Simulation summary

According to r2SCAN+rVV10 shifted to the HSE06 gap, Ba₂GaAsTe₅ (Pnma) has a calculated absorption onset relative to the band gap of 0.19 eV, an E_onset (direct absorption, α = 10/μm) of 2.11 eV, a direct absorption coefficient at 589 nm of 9.9 per μm and an ideal solar cell efficiency for a 0.5 μm thick absorber with direct absorption only of 23.5 %.

At the r2SCAN+rVV10 shifted to the HSE06 gap level, C₁₅H₁₃N₃O₃ (P1̄) shows a calculated absorption onset relative to the band gap of 0.01 eV, an E_onset (direct absorption, α = 10/μm) of 3.00 eV, a direct absorption coefficient at 589 nm of 0.00 per μm and an ideal solar cell efficiency for a 0.5 μm thick absorber with direct absorption only of 8.9 %.

At the r2SCAN shifted to the HSE06 gap level, PmCu₃S₃ (R3̄) (remark: 4f levels left out) shows a calculated absorption onset relative to the band gap of 0.56 eV, an E_onset (direct absorption, α = 10/μm) of 2.64 eV, a direct absorption coefficient at 589 nm of 0.00 per μm and an ideal solar cell efficiency for a 0.5 μm thick absorber with direct absorption only of 10.4 %.

According to r2SCAN+rVV10 shifted to the HSE06 gap, BaInAs (P3m1) has a calculated absorption onset relative to the band gap of 0.18 eV, an E_onset (direct absorption, α = 10/μm) of 1.36 eV, a direct absorption coefficient at 589 nm of 36 per μm and an ideal solar cell efficiency for a 0.5 μm thick absorber with direct absorption only of 22.7 %.

At the r2SCAN+rVV10 shifted to the HSE06 gap level, Rb₂Ra₂O₃ (C2/m) shows a calculated absorption onset relative to the band gap of 0.64 eV, an E_onset (direct absorption, α = 10/μm) of 2.94 eV, a direct absorption coefficient at 589 nm of 0.00 per μm and an ideal solar cell efficiency for a 0.5 μm thick absorber with direct absorption only of 10.8 %.

According to r2SCAN+rVV10 shifted to the HSE06 gap, Na₄U₃S₈ (R3̄m) has a calculated absorption onset relative to the band gap of 0.09 eV, an E_onset (direct absorption, α = 10/μm) of 2.47 eV, a direct absorption coefficient at 589 nm of 0.00 per μm and an ideal solar cell efficiency for a 0.5 μm thick absorber with direct absorption only of 14.3 %.

At the r2SCAN+U shifted to the HSE06 gap level, Cu5MnF12 (C2/m) shows a calculated absorption onset relative to the band gap of 0.32 eV, an E_onset (direct absorption, α = 10/μm) of 2.43 eV, a direct absorption coefficient at 589 nm of 0.00 per μm and an ideal solar cell efficiency for a 0.5 μm thick absorber with direct absorption only of 12.6 %.

At the r2SCAN shifted to the HSE06 gap level, YMoN₃ (Cmcm) shows a calculated absorption onset relative to the band gap of 0.43 eV, an E_onset (direct absorption, α = 10/μm) of 2.90 eV, a direct absorption coefficient at 589 nm of 2.4 per μm and an ideal solar cell efficiency for a 0.5 μm thick absorber with direct absorption only of 17.8 %.

According to r2SCAN shifted to the HSE06 gap, tetragonal β-bismuth oxide has a calculated absorption onset relative to the band gap of 0.19 eV, an E_onset (direct absorption, α = 10/μm) of 3.76 eV, a direct absorption coefficient at 589 nm of 0.00 per μm and an ideal solar cell efficiency for a 0.5 μm thick absorber with direct absorption only of 6.6 %.

According to r2SCAN shifted to the HSE06 gap, Sr₃CoN₃ (P6₃/m) has a calculated absorption onset relative to the band gap of 0.05 eV, an E_onset (direct absorption, α = 10/μm) of 1.71 eV, a direct absorption coefficient at 589 nm of 24 per μm and an ideal solar cell efficiency for a 0.5 μm thick absorber with direct absorption only of 32.0 %.

According to r2SCAN+U shifted to the HSE06 gap, Cd₂Fe₃O₈ (C2) has a calculated absorption onset relative to the band gap of 0.25 eV, an E_onset (direct absorption, α = 10/μm) of 2.24 eV, a direct absorption coefficient at 589 nm of 6.4 per μm and an ideal solar cell efficiency for a 0.5 μm thick absorber with direct absorption only of 25.1 %.

According to r2SCAN shifted to the HSE06 gap, CeAg₂UO₂Te₂ (P4mm) has a calculated absorption onset relative to the band gap of 0.08 eV, an E_onset (direct absorption, α = 10/μm) of 1.03 eV, a direct absorption coefficient at 589 nm of 13 per μm and an ideal solar cell efficiency for a 0.5 μm thick absorber with direct absorption only of 27.5 %.